Relaxed structures from a DFT study of CCCH2CH2CO adsorbed on Ir(100)

They can include metastable forms and reference structures, such as a clean host or a free molecule. Learned potentials proposed many of the starting structures, and made any amorphous part.

A slab (C5H4Ir80O), relaxed in rev-vdW-DF2 with the first 48 atoms held:
90
Lattice="10.9144 0 0 0 10.9144 0 0 0 25" pbc="T T F"
Ir 0 0 6
Ir 2.729 0 6
Ir 5.457 0 6
Ir 8.186 0 6
Ir 0 2.729 6
Ir 2.729 2.729 6
Ir 5.457 2.729 6
Ir 8.186 2.729 6
Ir 0 5.457 6
Ir 2.729 5.457 6
Ir 5.457 5.457 6
Ir 8.186 5.457 6
Ir 0 8.186 6
Ir 2.729 8.186 6
Ir 5.457 8.186 6
Ir 8.186 8.186 6
Ir 1.364 1.364 7.929
Ir 4.093 1.364 7.929
Ir 6.822 1.364 7.929
Ir 9.55 1.364 7.929
Ir 1.364 4.093 7.929
Ir 4.093 4.093 7.929
Ir 6.822 4.093 7.929
Ir 9.55 4.093 7.929
Ir 1.364 6.822 7.929
Ir 4.093 6.822 7.929
Ir 6.822 6.822 7.929
Ir 9.55 6.822 7.929
Ir 1.364 9.55 7.929
Ir 4.093 9.55 7.929
Ir 6.822 9.55 7.929
Ir 9.55 9.55 7.929
Ir 0 0 9.859
Ir 2.729 0 9.859
Ir 5.457 0 9.859
Ir 8.186 0 9.859
Ir 0 2.729 9.859
Ir 2.729 2.729 9.859
Ir 5.457 2.729 9.859
Ir 8.186 2.729 9.859
Ir 0 5.457 9.859
Ir 2.729 5.457 9.859
Ir 5.457 5.457 9.859
Ir 8.186 5.457 9.859
Ir 0 8.186 9.859
Ir 2.729 8.186 9.859
Ir 5.457 8.186 9.859
Ir 8.186 8.186 9.859
Ir 1.362 1.367 11.806
Ir 4.088 1.366 11.808
Ir 6.829 1.368 11.818
Ir 9.56 1.356 11.794
Ir 1.363 4.095 11.814
Ir 4.089 4.098 11.819
Ir 6.811 4.102 11.807
Ir 9.554 4.093 11.807
Ir 1.362 6.819 11.806
Ir 4.098 6.823 11.831
Ir 6.823 6.821 11.843
Ir 9.55 6.823 11.804
Ir 4.104 9.546 11.827
Ir 6.81 9.539 11.842
Ir 1.363 9.556 11.8
Ir 9.543 9.553 11.807
Ir 2.723 0.004 13.633
Ir 5.451 0.038 13.638
Ir 8.197 0.002 13.636
Ir 0.006 2.721 13.631
Ir 2.715 2.723 13.634
Ir 0 5.464 13.632
Ir 2.705 5.465 13.637
Ir 2.691 8.197 13.622
Ir 8.211 8.185 13.637
Ir 10.912 8.187 13.628
Ir 0.001 10.912 13.629
Ir 5.416 2.73 13.704
Ir 8.219 2.7 13.724
Ir 8.194 5.462 13.746
Ir 5.451 8.249 13.706
Ir 5.392 5.514 13.925
C 7.333 4.055 14.849
C 5.982 3.947 15.266
C 5.322 6.417 15.677
O 5.279 7.677 15.741
H 4.351 3.796 16.624
C 5.399 4.127 16.639
C 5.487 5.626 16.956
H 6.49 5.891 17.338
H 5.946 3.521 17.378
H 4.753 5.962 17.705

A slab (C5H4Ir80O), relaxed in rev-vdW-DF2 with the first 48 atoms held:
90
Lattice="10.9144 0 0 0 10.9144 0 0 0 25" pbc="T T F"
Ir 0 0 6
Ir 2.729 0 6
Ir 5.457 0 6
Ir 8.186 0 6
Ir 0 2.729 6
Ir 2.729 2.729 6
Ir 5.457 2.729 6
Ir 8.186 2.729 6
Ir 0 5.457 6
Ir 2.729 5.457 6
Ir 5.457 5.457 6
Ir 8.186 5.457 6
Ir 0 8.186 6
Ir 2.729 8.186 6
Ir 5.457 8.186 6
Ir 8.186 8.186 6
Ir 1.364 1.364 7.929
Ir 4.093 1.364 7.929
Ir 6.822 1.364 7.929
Ir 9.55 1.364 7.929
Ir 1.364 4.093 7.929
Ir 4.093 4.093 7.929
Ir 6.822 4.093 7.929
Ir 9.55 4.093 7.929
Ir 1.364 6.822 7.929
Ir 4.093 6.822 7.929
Ir 6.822 6.822 7.929
Ir 9.55 6.822 7.929
Ir 1.364 9.55 7.929
Ir 4.093 9.55 7.929
Ir 6.822 9.55 7.929
Ir 9.55 9.55 7.929
Ir 0 0 9.859
Ir 2.729 0 9.859
Ir 5.457 0 9.859
Ir 8.186 0 9.859
Ir 0 2.729 9.859
Ir 2.729 2.729 9.859
Ir 5.457 2.729 9.859
Ir 8.186 2.729 9.859
Ir 0 5.457 9.859
Ir 2.729 5.457 9.859
Ir 5.457 5.457 9.859
Ir 8.186 5.457 9.859
Ir 0 8.186 9.859
Ir 2.729 8.186 9.859
Ir 5.457 8.186 9.859
Ir 8.186 8.186 9.859
Ir 1.358 1.367 11.815
Ir 4.079 1.351 11.828
Ir 6.819 1.37 11.807
Ir 9.547 1.376 11.813
Ir 1.359 4.089 11.811
Ir 4.093 4.099 11.811
Ir 6.816 4.089 11.808
Ir 9.551 4.086 11.819
Ir 1.359 6.81 11.815
Ir 4.078 6.836 11.846
Ir 6.818 6.807 11.814
Ir 9.54 6.815 11.778
Ir 4.106 9.549 11.824
Ir 1.383 9.56 11.804
Ir 6.827 9.555 11.814
Ir 9.555 9.568 11.816
Ir 5.477 0.009 13.637
Ir 8.184 0.017 13.636
Ir -0.001 2.716 13.644
Ir 2.728 2.747 13.633
Ir 5.458 2.73 13.636
Ir 8.177 2.725 13.636
Ir 2.724 5.437 13.642
Ir 5.457 5.449 13.642
Ir 5.483 8.19 13.638
Ir 2.75 0.073 13.695
Ir 8.173 5.449 13.735
Ir 10.903 5.467 13.732
Ir 2.75 8.139 13.685
Ir 0.05 8.212 13.738
Ir 8.183 8.217 13.693
Ir 0.024 10.901 13.724
C 9.52 6.439 14.843
C 9.538 7.797 15.23
C 0.759 9.558 15.157
O 2.161 9.597 15.193
C 9.708 8.618 16.488
C 0.202 9.246 16.543
H 8.947 9.414 16.469
H 0.913 8.53 16.992
H 0.209 10.15 17.174
H 9.525 8.003 17.383

A slab (C5H4Ir80O), relaxed in rev-vdW-DF2 with the first 48 atoms held:
90
Lattice="10.9144 0 0 0 10.9144 0 0 0 25" pbc="T T F"
Ir 0 0 6
Ir 2.729 0 6
Ir 5.457 0 6
Ir 8.186 0 6
Ir 0 2.729 6
Ir 2.729 2.729 6
Ir 5.457 2.729 6
Ir 8.186 2.729 6
Ir 0 5.457 6
Ir 2.729 5.457 6
Ir 5.457 5.457 6
Ir 8.186 5.457 6
Ir 0 8.186 6
Ir 2.729 8.186 6
Ir 5.457 8.186 6
Ir 8.186 8.186 6
Ir 1.364 1.364 7.929
Ir 4.093 1.364 7.929
Ir 6.822 1.364 7.929
Ir 9.55 1.364 7.929
Ir 1.364 4.093 7.929
Ir 4.093 4.093 7.929
Ir 6.822 4.093 7.929
Ir 9.55 4.093 7.929
Ir 1.364 6.822 7.929
Ir 4.093 6.822 7.929
Ir 6.822 6.822 7.929
Ir 9.55 6.822 7.929
Ir 1.364 9.55 7.929
Ir 4.093 9.55 7.929
Ir 6.822 9.55 7.929
Ir 9.55 9.55 7.929
Ir 0 0 9.859
Ir 2.729 0 9.859
Ir 5.457 0 9.859
Ir 8.186 0 9.859
Ir 0 2.729 9.859
Ir 2.729 2.729 9.859
Ir 5.457 2.729 9.859
Ir 8.186 2.729 9.859
Ir 0 5.457 9.859
Ir 2.729 5.457 9.859
Ir 5.457 5.457 9.859
Ir 8.186 5.457 9.859
Ir 0 8.186 9.859
Ir 2.729 8.186 9.859
Ir 5.457 8.186 9.859
Ir 8.186 8.186 9.859
Ir 4.101 1.34 11.796
Ir 1.356 1.369 11.818
Ir 6.828 1.366 11.807
Ir 9.546 1.365 11.805
Ir 1.361 4.105 11.784
Ir 4.106 4.091 11.816
Ir 6.838 4.104 11.805
Ir 9.543 4.094 11.813
Ir 1.357 6.821 11.822
Ir 4.093 6.813 11.818
Ir 6.825 6.826 11.807
Ir 9.545 6.83 11.804
Ir 4.088 9.535 11.826
Ir 9.557 9.55 11.812
Ir 6.804 9.566 11.834
Ir 1.383 9.566 11.854
Ir 8.204 0.003 13.634
Ir 10.895 0.007 13.642
Ir 8.175 2.729 13.636
Ir 5.476 5.458 13.634
Ir 8.179 5.467 13.633
Ir 2.735 8.155 13.646
Ir 5.464 8.165 13.639
Ir 8.186 8.186 13.636
Ir 10.906 8.185 13.642
Ir 0.005 2.737 13.721
Ir 2.76 2.677 13.744
Ir 5.456 2.697 13.677
Ir 2.773 5.438 13.742
Ir 10.891 5.483 13.731
Ir 2.694 10.896 13.692
Ir 5.518 10.892 13.697
C 0.937 4.149 14.823
C 4.145 2.017 15.142
O 4.134 0.629 15.241
C 2.276 4.046 15.258
C 4.113 2.786 16.468
H 4.996 3.444 16.497
C 2.827 3.634 16.602
H 2.04 3.034 17.09
H 3.005 4.518 17.236
H 4.2 2.076 17.305

A slab (C5H4Ir80O), relaxed in rev-vdW-DF2 with the first 48 atoms held:
90
Lattice="10.9144 0 0 0 10.9144 0 0 0 25" pbc="T T F"
Ir 0 0 6
Ir 2.729 0 6
Ir 5.457 0 6
Ir 8.186 0 6
Ir 0 2.729 6
Ir 2.729 2.729 6
Ir 5.457 2.729 6
Ir 8.186 2.729 6
Ir 0 5.457 6
Ir 2.729 5.457 6
Ir 5.457 5.457 6
Ir 8.186 5.457 6
Ir 0 8.186 6
Ir 2.729 8.186 6
Ir 5.457 8.186 6
Ir 8.186 8.186 6
Ir 1.364 1.364 7.929
Ir 4.093 1.364 7.929
Ir 6.822 1.364 7.929
Ir 9.55 1.364 7.929
Ir 1.364 4.093 7.929
Ir 4.093 4.093 7.929
Ir 6.822 4.093 7.929
Ir 9.55 4.093 7.929
Ir 1.364 6.822 7.929
Ir 4.093 6.822 7.929
Ir 6.822 6.822 7.929
Ir 9.55 6.822 7.929
Ir 1.364 9.55 7.929
Ir 4.093 9.55 7.929
Ir 6.822 9.55 7.929
Ir 9.55 9.55 7.929
Ir 0 0 9.859
Ir 2.729 0 9.859
Ir 5.457 0 9.859
Ir 8.186 0 9.859
Ir 0 2.729 9.859
Ir 2.729 2.729 9.859
Ir 5.457 2.729 9.859
Ir 8.186 2.729 9.859
Ir 0 5.457 9.859
Ir 2.729 5.457 9.859
Ir 5.457 5.457 9.859
Ir 8.186 5.457 9.859
Ir 0 8.186 9.859
Ir 2.729 8.186 9.859
Ir 5.457 8.186 9.859
Ir 8.186 8.186 9.859
Ir 1.357 1.368 11.809
Ir 4.075 1.373 11.808
Ir 6.827 1.382 11.816
Ir 9.556 1.364 11.822
Ir 1.358 4.099 11.813
Ir 4.086 4.109 11.815
Ir 6.822 4.089 11.835
Ir 9.525 4.066 11.849
Ir 1.364 6.821 11.815
Ir 4.086 6.83 11.826
Ir 6.821 6.823 11.82
Ir 9.554 6.812 11.811
Ir 1.36 9.547 11.814
Ir 4.094 9.545 11.785
Ir 6.833 9.544 11.805
Ir 9.567 9.54 11.811
Ir 0.004 0.002 13.639
Ir 0.015 2.726 13.643
Ir 2.717 2.735 13.635
Ir 5.42 2.748 13.621
Ir 0 5.456 13.641
Ir 2.721 5.459 13.642
Ir 5.459 5.473 13.641
Ir 8.188 5.475 13.648
Ir 0.002 8.176 13.638
Ir 8.21 8.175 13.629
Ir 2.73 0 13.719
Ir 5.469 0.046 13.653
Ir 8.187 2.753 13.745
Ir 2.732 8.185 13.735
Ir 5.513 8.202 13.748
Ir 8.194 10.901 13.662
C 3.765 9.533 14.808
C 5.105 9.652 15.243
C 7.577 0.557 15.457
O 7.685 1.795 15.704
H 7.812 9.588 16.4
C 7.185 10.482 16.548
C 5.697 10.055 16.568
H 5.084 10.894 16.941
H 5.587 9.229 17.293
H 7.434 0.014 17.524

A slab (C5H4Ir80O), relaxed in rev-vdW-DF2 with the first 48 atoms held:
90
Lattice="10.9144 0 0 0 10.9144 0 0 0 25" pbc="T T F"
Ir 0 0 6
Ir 2.729 0 6
Ir 5.457 0 6
Ir 8.186 0 6
Ir 0 2.729 6
Ir 2.729 2.729 6
Ir 5.457 2.729 6
Ir 8.186 2.729 6
Ir 0 5.457 6
Ir 2.729 5.457 6
Ir 5.457 5.457 6
Ir 8.186 5.457 6
Ir 0 8.186 6
Ir 2.729 8.186 6
Ir 5.457 8.186 6
Ir 8.186 8.186 6
Ir 1.364 1.364 7.929
Ir 4.093 1.364 7.929
Ir 6.822 1.364 7.929
Ir 9.55 1.364 7.929
Ir 1.364 4.093 7.929
Ir 4.093 4.093 7.929
Ir 6.822 4.093 7.929
Ir 9.55 4.093 7.929
Ir 1.364 6.822 7.929
Ir 4.093 6.822 7.929
Ir 6.822 6.822 7.929
Ir 9.55 6.822 7.929
Ir 1.364 9.55 7.929
Ir 4.093 9.55 7.929
Ir 6.822 9.55 7.929
Ir 9.55 9.55 7.929
Ir 0 0 9.859
Ir 2.729 0 9.859
Ir 5.457 0 9.859
Ir 8.186 0 9.859
Ir 0 2.729 9.859
Ir 2.729 2.729 9.859
Ir 5.457 2.729 9.859
Ir 8.186 2.729 9.859
Ir 0 5.457 9.859
Ir 2.729 5.457 9.859
Ir 5.457 5.457 9.859
Ir 8.186 5.457 9.859
Ir 0 8.186 9.859
Ir 2.729 8.186 9.859
Ir 5.457 8.186 9.859
Ir 8.186 8.186 9.859
Ir 1.38 1.359 11.826
Ir 4.102 1.364 11.818
Ir 6.824 1.377 11.816
Ir 9.575 1.373 11.795
Ir 1.349 4.075 11.833
Ir 4.089 4.096 11.807
Ir 6.811 4.109 11.806
Ir 9.548 4.099 11.807
Ir 1.365 6.828 11.812
Ir 4.084 6.816 11.804
Ir 6.821 6.814 11.813
Ir 9.55 6.817 11.805
Ir 4.093 9.542 11.822
Ir 6.81 9.547 11.784
Ir 9.545 9.541 11.817
Ir 1.349 9.568 11.854
Ir 2.76 0.006 13.647
Ir 2.749 2.736 13.639
Ir 5.457 2.747 13.634
Ir 5.448 5.45 13.633
Ir 8.186 5.447 13.636
Ir 2.728 5.457 13.636
Ir 10.912 5.476 13.634
Ir 2.729 8.177 13.642
Ir 10.908 8.166 13.642
Ir 5.477 0.044 13.742
Ir 8.238 0.031 13.744
Ir 8.218 2.726 13.678
Ir 0.023 2.789 13.697
Ir 5.431 8.162 13.731
Ir 8.178 8.19 13.721
Ir 0.019 10.88 13.692
C 6.766 9.12 14.823
C 8.9 1.414 15.143
O 10.288 1.405 15.239
C 6.87 10.459 15.258
C 8.135 1.378 16.472
H 7.481 2.264 16.508
C 7.283 0.094 16.603
H 7.88 10.22 17.092
H 6.399 0.275 17.236
H 8.848 1.458 17.307
